Simulation summary

When the (11-20) surface of Hf2CSb [R-3m] (10.1 Å film) is calculated with r2SCAN+rVV10, the density of states within about 0.2 eV of the Fermi energy is 0.487 states/eV per atom.